{"formula": "wurtzite GaN", "sg": "P63mc", "case": "defect pair of scandium substituting for gallium and the nitrogen self-interstitial, charge 0, spin 1/2, about C1 symmetry, nucleus: Ga with 4 N at 1.91 to 1.96 Å, 4.39 Å from the atom with the most spin", "xc": "r2SCAN on HSE06 geometries", "⁶⁹Ga nuclear quadrupole coupling eQV_zz/h [MHz]": 7.42, "site spin magnetisation (Voronoi-cell integration) [electrons]": 0.003}